r²SCAN+rVV10//rev-vdW-DF2 run on HCOOH* dissociation into HCO* and OH* on Mo(110) with 2.9 preadsorbed (CH₃)₃CN per nm², surface cell area 1.75 nm² (remark: the same calculation in rev-vdW-DF2 missed its lab check on clean surfaces' barriers; the clean surface's cell may differ in width) finished: transition-state energy relative to that on the clean surface, both referenced to the gas phase = 0.46 eV
optB86b-vdW run on untwisted (0°) bilayer of MgCl₂ atop GaS with the bottom-to-top stacking sequence AbbA BcA, stacking listed bottom to top, anions in uppercase, layers strained to a common in-plane lattice constant (remark: not checked against measurements) finished: vertical distance between the nearest atomic planes of adjacent layers = 3.146 angstrom, electrostatic potential offset between vacuum plateaus (top minus bottom) = 107.9 mV, rigid-layer shear mode frequency = 17.9 1/cm, rigid-layer LBM frequency = 38.0 1/cm
r2SCAN meta-GGA run on amorphous indium-zinc oxide (2:1 In:Zn), O atom (bonded to 2 In and 2 Zn at 1.94 to 2.24 Å) (the higher in coupling of 2 such), sample 7, generated by quenching, no defect introduced (remark: such values missed their lab check; a learned potential made the glass) finished: C_Q (e²qQ/h) of ¹⁷O = -1.91 MHz, ηQ = 0.59
r²SCAN on HSE06 geometries run on wurtzite AlN in P63mc, Hf on Al's site next to Hf on Al's site, charge -1, spin 1/2, about Cs symmetry, nucleus: Al with 4 N at 1.86 to 1.90 Å, 3.3 Å from the atom with the most spin, mean of 2 alike finished: aluminum-27 nuclear quadrupole coupling eQV_zz/h = 2.19 MHz, N↑ − N↓ in the atom's Voronoi cell = 0.007 electrons
B3LYP-D4/C-PCM run on first intermediate on the HF₂⁻ route, with NH₄⁺, for aqueous cleavage of the Si–O bond of Si(OSiH₃)₂(OH)–OH (cluster model of SiO₂), 3 further explicit waters, etchant at 1 mol/L, its parts already together, associative path; at this point: adduct finished: Si–O distance to the leaving group = 1.677 angstrom, Si-F bond length (entering group) = 1.800 angstrom, new bond–leaving group bond angle = 89 degrees
rev-vdW-DF2 run on SiH₂I adsorbate on RhSi(011) in the MnP structure type (axis setting b < a < c), Si-terminated and precovered with 8.2 I atoms per nm², surface cell area 1.58 nm² (remark: the layer rearranges into a higher form than its reference, and a lower one may exist; an adsorbed state may be short-lived) finished: shortest Si-Rh distance (adsorbate Si, surface Rh) = 2.38 angstrom, shortest H-Rh distance (adsorbate H, surface Rh) = 1.79 angstrom, longest Si-H bond length in the adsorbate = 1.62 angstrom, Si-I bond length of the adsorbed species = 2.60 angstrom
r2SCAN meta-GGA run on S diffusion along the Σ7 (21-30)[0001] symmetric tilt grain boundary in hcp Ru (remark: this method missed its lab check; may depend on the cell's width) finished: Q along [45̄10] (formation + migration) = 3.31 eV, activation energy difference relative to bulk diffusion, along the easiest direction = -1.75 eV, Qgb,min − Q_bulk + E_seg = -4.20 eV
rev-vdW-DF2 run on SiHCl₃ on Si-terminated tetragonal MoSi₂(112) with 19.4 preadsorbed Mo atoms per nm², surface cell area 1.24 nm² (remark: an adsorbed state may be short-lived; it may split as it lands) finished: q_ads (Bader) = -0.16 e, Δφ on adsorption = -0.35 eV, highest harmonic vibrational frequency of the adsorbate = 2096 1/cm
ωB97M-V//ωB97X-D3(BJ) run on reactant complex of the gas-phase reaction Mo(cyclo[CH2CHCHCHCHCHCH])(CO)2 + Si(OH)(NH2)3 → MoH(cyclo[CH2CHCHCHCHCHCH])(OSi(NH2)3)(CO)2, singlet; second reactant: a molecular model of a silanol on nitride; surface modeled: silicon nitride (remark: not checked against measurements) finished: H_rel (298 K, separated reactants as zero) = -130.0 kJ mol⁻¹
LAK with a full core hole on r²SCAN geometries run on a-In–Ga–Zn–O with cation ratio In:Ga:Zn = 2:3:1, mean spectrum of 8 random O atoms, melt-quench model no. 5, without defects, 1 eV smearing, energy calibration from the experimental ZnO peak position (remark: such values missed their lab check; a learned potential made the glass) finished: leading-edge position of the O K-edge XAS at σ_abs = 0.25 Mb = 531.89 eV, center of gravity of the O K-edge absorption from 528 to 548 eV = 538.57 eV, X-ray absorption peak energy Ep (O K edge, 1st of 2 peaks) = 534.4 eV, energy position of oxygen K-edge XANES peak 2 of 2 = 537.0 eV
harmonic transition-state theory on RPBE//rev-vdW-DF2 run on fragmentation of surface-bound SiH₃CH₃ into CH₃ and SiH₃ adsorbates on Si-terminated Mo₃Si(110) after preadsorption of 5.9 × 10¹⁴ I atoms/cm², surface cell area 1.35 nm² (remark: the layer rearranges into a higher form than its reference, and a lower one may exist) finished: log10(sr) at 300 °C, with sr the reactive sticking coefficient without blocking by the layer = -28.0
r²SCAN+rVV10 run on hydroxylated hexagonal La₂O₃(0001) surface at a coverage of 10.0 OH nm⁻², C atom (in C6H6N; bonded to N and 2 C) of the adsorbed product of the step OH* + aniline → NHPh* + H2O, coverage = 0.83/nm2 (remark: one of several forms of this termination; the surface is metastable, as it has a lower form; the product may have lower forms) finished: bonded C–N distance = 1.36 angstrom, C-C bond distance = 1.42 angstrom, Δz above the uppermost heavy atom of the adsorbate-free surface = 1.4 angstrom
binary-encounter-Bethe (BEB) theory on G0W0 levels//ωB97X-D3(BJ) run on gaseous Mo(CF3)F5, name: pentafluoro(trifluoromethyl)molybdenum (remark: not checked against measurements) finished: total electron-impact ionization cross section at 200 eV = 13.7 Å², total electron-impact ionization cross section at 500 eV = 9.18 Å², total electron-impact ionization cross section at 1000 eV = 5.88 Å²
ωB97M-V//ωB97X-D3(BJ) run on gas-phase dissociative electron attachment e⁻ + Pd(NH2)(acac) → Pd(acac) + NH2⁻, acac: acetylacetonato (remark: not checked against measurements) finished: 0 K thermochemical threshold energy = 1.39 eV
CCSD(T)//ωB97X-D3(BJ) run on the gas-phase dissociative ionization e⁻ + GaMePh → GaPh + CH3⁺ + 2 e⁻ (remark: not checked against measurements) finished: 0 K thermochemical threshold energy = 11.19 eV
r2SCAN meta-GGA run on a-In–Ga–Zn–O with cation ratio In:Ga:Zn = 2:1:3, In atom (bonded to 5 O; 3.29 Å from the defect) at interstitial H (charge +1; as a hydroxyl; nearest metals Zn at 2.2 Å, Zn at 2.4 Å, Zn at 2.4 Å, Zn at 2.5 Å and Zn at 3.2 Å) (remark: not checked against measurements; a learned potential made the glass; includes a lasting rearrangement of the glass; without the cell's charged background, about 0.2 eV higher per unit of positive charge; with the core hole its sign may differ) finished: initial-state chemical shift of the In 1s binding energy from its mean in the defect-free film = 0.07 eV, ΔEB(In 1s, initial state) with respect to the same site in the defect-free cell = -0.01 eV
one-shot HSE06 on r²SCAN+rVV10 orbitals and geometries run on a free-standing (001) film of 6 cation layers cut from monoclinic (P21/c) ZrO2, 2×1 cell, bare, doped with 1 Ge for Zr per 54 Å² cell, dopants in the second cation layer (remark: not checked against measurements; the k-mesh can miss a band edge) finished: ionisation energy I for the face near the dopant sites = 8.85 eV, ionization energy at the surface far from the dopants = 8.71 eV, EA (surface nearest the dopants) = 3.55 eV, χ (surface far from the dopants) = 3.41 eV, calculated band gap Eg (counting any surface states) = 5.30 eV
PBEsol ΔSCF on HSE06 geometries run on non-crystalline ZrO₂ layer over a non-crystalline SiO₂ underlayer, O atom (bonded to 1 Si at 1.63 Å and 2 Zr at 2.20 to 2.26 Å; 4.5 Å from the defect's centre; 0.9 Å into the amorphous ZrO2 from the interface) at an O vacancy (charge 0; 3.1 Å into the amorphous SiO2 from the interface) in a stack (remark: atoms' shifts narrowly missed their lab check; one small model of the interface) finished: ΔBE(O 1s) vs. the interior mean of defect-free amorphous ZrO₂ = 0.76 eV, initial-state (IS) core-level shift ΔEIS of O 1s, with the mean binding energy inside the defect-free amorphous ZrO₂ taken as zero = 0.14 eV, screening contribution to the O 1s binding-energy shift with respect to the average inside the a-ZrO₂ without the defect = 0.62 eV
LAK on r²SCAN geometries run on amorphous indium-gallium oxide (1:2 In:Ga), Ga atom (bonded to 4 O; 3.65 Å from the defect) at interstitial H (charge +1; as a hydroxyl; nearest metals Ga at 2.4 Å, Ga at 2.4 Å, Ga at 3.0 Å, Ga at 3.1 Å and In at 3.4 Å) (remark: such values missed their lab check; a learned potential made the glass) finished: nuclear quadrupole coupling constant C_Q of ⁷¹Ga = -17.5 MHz
r²SCAN with a full core hole run on amorphous InGaZnO4 of low density (5.53 g/cm³), O atom (of a hydroxyl; neighbours Zn at 2.05 Å (which has 4 O), In at 2.16 Å (6 O), In at 2.57 Å (6 O); H at 0.968 Å; 0.97 Å from the defect) at interstitial H (charge +1; as a hydroxyl; nearest metals Zn at 2.4 Å, In at 2.6 Å, In at 2.7 Å, Ga at 2.9 Å and In at 3.4 Å) (remark: such values missed their lab check; a learned potential made the glass; includes a lasting rearrangement of the glass) finished: O K-edge XANES onset shift (same atom, with defect minus without) = 1.86 eV, O K-edge NEXAFS centroid shift referenced to the same atom without the defect = 1.12 eV
r2SCAN meta-GGA run on N on Si's site near the interface of SiO2 on Si(001) (model 2), a-SiO₂ side of interface 1, d = 0.8 Å (remark: one site in one model; includes a wider rearrangement of the stack; its rebonding leaves an atom further out short of a bond; its depth differs with its charge; the same calculation in HSE06 missed its lab check) finished: (+1/-1) charge transition level above the Si VBM = 0.65 eV
HSE06 on r²SCAN geometries run on a-In–Ga–Zn–O with cation ratio In:Ga:Zn = 2:1:2, Zn atom (bonded to 3 O; to 4 O without the defect; 1.46 Å from the defect) at an O vacancy (charge 0; the missing O was bonded to 1 In and 3 Zn; nearest metals Zn at 1.5 Å, In at 1.9 Å, Zn at 2.3 Å, Zn at 2.5 Å and Zn at 3.7 Å) (remark: such values missed their lab check; a learned potential made the glass; the sign means little, as η is near 1) finished: ⁶⁷Zn quadrupole coupling C_Q (eQV_zz/h) = 19.0 MHz
DD-PBE0 on HSE06 geometries run on polar orthorhombic HfO₂ in Pca2₁, W_Hf, charge -2, spin 1, about C1 symmetry, nucleus: Hf with 7 O at 2.06 to 2.21 Å, 3.45 Å from the atom with the most spin (remark: this charge is never the stable one; the electron may be partly the host's own) finished: N↑ − N↓ in the atom's Voronoi cell = 0.003 electrons
r²SCAN on rescaled PBEsol geometries run on Co in P6₃/mmc, freestanding 2.98-nm-thick (101̄0)-oriented thin film, 28 atomic planes, top and bottom Co-terminated and truncated 0.71 Å above the next plane, [12̄10] transport at 300 K (remark: not checked against measurements; a lower magnetic state may have been missed) finished: ballistic conductance per unit width G/W = 41.6 G₀/nm, conductance per unit cross-section in the ballistic limit = 1.07 ×10¹⁵ S/m², (G_bal/A)/(G_bal/A)_bulk = 1.01, conductivity relative to bulk at the same constant relaxation time = 1.01, majority-spin fraction of the ballistic conductance = 52 %
rev-vdW-DF2 run on elementary step OCFO* + * → CFO* + O* on Cu(111) (remark: not checked against measurements) finished: reaction energy with each species adsorbed separately = 1.30 eV
PBEsol on HSE06 geometries run on m-ZrO₂, Hᵢ–Y_Zr pair, charge -1, spin 1/2, about C1 symmetry, nucleus: O with 4 Zr at 2.15 to 2.29 Å, 2.15 Å from the atom with the most spin (remark: this charge is never the stable one) finished: a_iso(¹⁷O) = 1.84 MHz, anisotropic ¹⁷O hyperfine coupling constant b (A∥ = a + 2b) = -5.51 MHz, ¹⁷O quadrupole coupling constant = -0.36 MHz, N↑ − N↓ in the atom's Voronoi cell = 0.066 electrons
DFT (PBEsol) run on (0001) surface of β-Si₃N₄ bearing 6.0 NH₂ and 6.0 NH per square nanometer, band of the N-H stretch of hydrogen-bonded NH2 bonded to Si (the lower in wavenumber of 2 such; one mode per cell) at the reacting site before the step N-Hf(NH2)(NMe2)2* + NH3 → N-Hf(NH2)2(NMe2)* + HNMe2 (earlier: Hf(NMe2)4 binds at N-H and loses NMe2 as HNMe2, then NH3 replaces the grafted group's NMe2 with NH2, releasing HNMe2), cell area 1.5 nm² (remark: not checked against measurements) finished: per-cell infrared absorption intensity for light polarized normal to the surface = 120 km/mol
r²SCAN on HSE06 geometries run on ordered Hf₀.₅Zr₀.₅O₂ in Pc, W_Hf, polar orthorhombic phase, Hf and Zr in alternate (001) planes, charge 0, spin 1, about C1 symmetry, nucleus: O with 1 W at 2.08 Å, 2 Zr at 2.14 to 2.26 Å and 1 Hf at 2.26 Å, 2.08 Å from the atom with the most spin finished: ¹⁷O quadrupole coupling constant = -2.67 MHz, N↑ − N↓ in the atom's Voronoi cell = 0.061 electrons
DD-RSH-CAM run on Al₇BN₈ in Cm, Ce_Al, alloy with ordered site occupancy, 4b crystallographic site with 4 adjacent nitrogen atoms, 1.90 Å away on average (remark: less sure for a partly filled d or f shell; a charge may not be stable; the carriers may be the host's own; not checked against measurements) finished: ε(-/2-) − Ev = 5.19 eV, Ec − ε(-/2-) = 0.70 eV
LAK on r²SCAN geometries run on amorphous In-Zn oxide (In:Zn = 1:3), O atom (bonded to 1 In and 2 Zn; to 2 In and 2 Zn without the defect; 3.93 Å from the defect) at an O vacancy holding one H (charge -1; as H on metal; the missing O was bonded to 1 In and 3 Zn; nearest metals Zn at 1.3 Å, In at 2.0 Å, Zn at 2.1 Å, Zn at 2.3 Å and Zn at 3.1 Å) (remark: such values missed their lab check; a learned potential made the glass; it may ionize in a larger cell; metals trap two of the electrons, and in HSE06 such forms are almost never as stable as charge +1) finished: C_Q (e²qQ/h) of ¹⁷O = 3.18 MHz
PBEsol ΔSCF on r²SCAN geometries run on 4H-SiC in P63mc, Cl on C's site next to Ga on Si's site, 4H polytype, charge -2, on the C site with 4 Si at 1.88 to 1.90 Å and the Si site with 4 C at 1.88 to 1.89 Å, atom: Si with 3 C at 1.85 to 1.86 Å and 3 Si at 2.48 to 2.49 Å, 2.6 Å from the defect (remark: such values missed their lab check; the frozen core may make Si's shifts 10 to 20% too large) finished: ΔEB(Si 2p) relative to the same site in the perfect lattice = -1.56 eV, Si 2p XPS chemical shift vs. the mean of all silicon sites in the defect-free crystal = -1.54 eV
transition-state theory on rev-vdW-DF2//r²SCAN+rVV10 run on α-cristobalite SiO2(101) with 4.9 single silanols per nm², reaction O-H* + SnMe(NMe2)3 → O-Sn(NMe2)3* + CH4 (first ligand exchange), 1.63 nm² cell (remark: r2SCAN+rVV10 missed its lab check on barriers; a barrierless path may exist) finished: common logarithm of the rate coefficient in s⁻¹ for reaction from the adsorbed state at T = 100 °C = -5.2, common logarithm of the rate coefficient in s⁻¹ for reaction from the adsorbed state at T = 200 °C = -1.4, common logarithm of the rate coefficient in s⁻¹ for reaction from the adsorbed state at T = 300 °C = 1.1, common logarithm of the rate coefficient in s⁻¹ for reaction from the adsorbed state at T = 400 °C = 2.8